Computed values

crystal, system, functional, remark, ionisation energy [eV]
SSeZr, 2D sheet, HSE06, doubtful, 6.33